Calculated properties

With PBEsol on HSE06 geometries, we obtain for a defect pair of a vanadium-on-silicon substitution and a magnesium-on-silicon substitution in 4H-silicon carbide (4H polytype, charge -2, spin 1/2, on the quasi-cubic site of Si and the quasi-cubic site of Si, about C1 symmetry, nucleus: Si with 4 C at 1.81 to 1.90 Å, 3.1 Å from the atom with the most spin) (remark: the isotropic part lacks core polarization) an isotropic ²⁹Si hyperfine coupling a of -35.0 MHz and an axial ²⁹Si hyperfine coupling b (A∥ = a + 2b) of -1.84 MHz.

Calculations on Ag(Si) in diamond cubic silicon in Fd-3m, No. 227 (charge +1, spin 1, about Cs symmetry, nucleus: Si with 4 Si at 2.35 to 2.38 Å, 6.75 Å from the atom with the most spin, mean of 2 alike) with DD-PBE0 on HSE06 geometries (remark: the ground state is unsure; the isotropic part lacks core polarization) yield an isotropic ²⁹Si hyperfine coupling a of -5.66 MHz and an axial ²⁹Si hyperfine coupling b (A∥ = a + 2b) of -1.52 MHz.

With DD-PBE0 on HSE06 geometries, we obtain for Hf(Si)–Ge(Si) in β-silicon nitride in P63/m, No. 176 (charge -1, spin 1/2, about C1 symmetry, nucleus: Si with 4 N at 1.65 to 1.75 Å, 3.06 Å from the atom with the most spin) (remark: this charge is never the stable one; the isotropic part lacks core polarization) an isotropic ²⁹Si hyperfine coupling a of -61.1 MHz and an axial ²⁹Si hyperfine coupling b (A∥ = a + 2b) of -2.98 MHz.